beta-Si3N4, tin-on-silicon substitution (Sn_Si), charge state -2, off-site Sn (interstitial–vacancy-like), free-carrier scattering neglected, directionally averaged by PBEsol (partly with r2SCAN force constants) + T-matrix and Boltzmann transport (remark: the same calculation in r2SCAN missed its lab check on dopants that give free carriers; the defect's scattering is probably a little low; this method makes the pure crystal's conductivity far too high; a defect's relative effect may be much too large) → concentration of defects at which the phonon thermal conductivity at 300 K falls by 10% 2.9e+18 cm^-3, concentration of defects at which the phonon thermal conductivity at 300 K falls by 50% 3.9e+19 cm^-3
GaP, zinc-on-gallium substitution (Zn_Ga), charge state -1 by PBEsol → Zn self-force constant (same in all directions) 7.8 eV/Å²
bare, unpassivated (110) InP, surface P atom (bonded to 3 In, and to Hf of the adsorbate; 0.4 Å below the adsorbate-free surface's top heavy atom) beside intact adsorbed HfCl4, θ = 0.68 nm⁻² by r2SCAN+rVV10 → shortest P–In bond length 2.56 Å, distance from P to its farthest bonded In neighbor 2.61 Å, surface–adsorbate P–Hf bond length 2.53 Å
cleavage of hydrogen from surface-bound CH2C(CH2)NH, with CH2C(CH2)N and H both staying adsorbed, on CoSi2(111) terminated by silicon by rev-vdW-DF2 → N-H separation at the saddle point for the dissociating bond 1.51 Å, absolute value of the transition-state imaginary frequency, frozen slab 1207 cm-1, net Bader charge on the adsorbate in the activated complex -1.62 e, ZPE correction to the forward barrier -0.18 eV
WOI2 on Si-terminated tetragonal WSi2(112) by rev-vdW-DF2 (remark: the surface itself rearranges; some starts fell apart, so it may be short-lived) → internal W-O bond length of the adsorbate 2.19 Å
gaseous Si(NMe2)2(OiPr)⁺, singlet, cation of: bis(dimethylamido)(isopropoxo)silicon by ωB97X-D3(BJ) → Hirshfeld charge of the silicon atom 0.67 e, Hirshfeld group charge per coordinated dimethylamide 0.14 e, Hirshfeld charge on the isopropoxide ligand 0.05 e
amorphous InGaZnO4 of low density (5.53 g/cm³), interstitial H (charge 0; as H on metal; nearest metals Zn at 1.8 Å, Zn at 1.8 Å, Zn at 2.8 Å, Ga at 3.1 Å and Ga at 3.1 Å) by r2SCAN (remark: not checked against measurements; a learned potential made the glass; the structure isn't a minimum in HSE06; this form is never the stable one in HSE06) → rms width of the whole ESR spectrum from In, Ga and H hyperfine coupling 12.9 mT, RMS field spread σ_B of the whole In, Ga and H EPR hyperfine pattern about its center of gravity (largest single-nucleus contribution excluded) 3.6 mT, normalized participation ratio of the spin density (~170-atom cell) 0.040
aqueous reaction of the HF2⁻ ion with HfF3–OSi(OH)3 (a molecular model of hafnium silicate) to cleave the Hf–O linkage, extra explicit waters: 3, etchant: 1 M, path: new group binds to the metal first by LC-ωPBE-D3(BJ)/SMD//B3LYP-D4 (remark: this method missed its lab check; includes the metal's uptake of water; the metal may hold too few waters; forms with a further bridge, which can be much lower, were left out) → relative Gibbs energy of the pre-reactive complex (25 °C, separated reactants as zero) -93.0 kJ mol⁻¹, G(TS1) − G(separated reactants) for Hf–F formation at 25 °C -51.5 kJ mol⁻¹, Gibbs energy change at 25 °C from the separated reactants to the first intermediate (bond uncleaved, metal bearing a new group other than water) -110.0 kJ mol⁻¹, G(TS2) − G(separated reactants) for H transfer at 25 °C -101.4 kJ mol⁻¹, G(INT2) − G(separated reactants) at 25 °C (bond intact, new non-aqua ligand on the metal) -99.8 kJ mol⁻¹, Gibbs free energy of TS3 (Hf-O bond cleavage) relative to the separated reactants at 25 °C -65.2 kJ mol⁻¹
hydrogenated amorphous silicon carbon nitride (SiCN:H) with 39 at.% H (model composition Si36N22C28H54), reaction Si-H + HF → Si-F + H2 of one molecule with one Si-H bond, for one reaction site picked to give a low-energy transition state, where H bonded to 1 Si is displaced from Si bonded to 1 H, 2 N and 1 C, breaking a 1.5 Å bond by r2SCAN+rVV10 (remark: this method missed its lab check on reaction energies; the glass is a bond-switching model) → reaction Gibbs energy including by-product desorption to the gas phase at 25 °C and 1 bar of each gas -1.68 eV, reaction Gibbs energy including by-product desorption to the gas phase at 400 °C and 1 bar of each gas -1.60 eV, reaction Gibbs energy including by-product desorption to the gas phase at 900 °C and 1 bar of each gas -1.52 eV
gaseous TeO(OH)⁻, singlet, anion of: hydroxooxotellurium by ωB97X-D3(BJ) → minimum Te–O distance between central atom and ligand 1.849 Å, center-to-ligand d_max(Te–O) 2.032 Å, bond angle ∠(O–Te–O) 103 deg
the reaction COOH* → CO2* + H* on Si-terminated NbSi2(10-12) by harmonic transition-state theory on optB88-vdW//rev-vdW-DF2 (remark: the same calculation in rev-vdW-DF2 missed its lab check on barriers; the surface itself rearranges) → lg(k_rev/s⁻¹) at 300 °C, site-normalised, unit coverages 3.4
2H-MoS2 in P6_3/mmc, pair made of hydrogen at an interstitial site and an oxygen-on-sulfur substitution (H_i–O_S), 2H polytype, at the measured lattice, charge +1, atom: S with 3 Mo at 2.39 to 2.41 Å, 4.2 Å from the defect by r2SCAN → S Bader charge q (ground state) -0.61 e, Δq_Bader(S) relative to the pristine bulk 0.02 e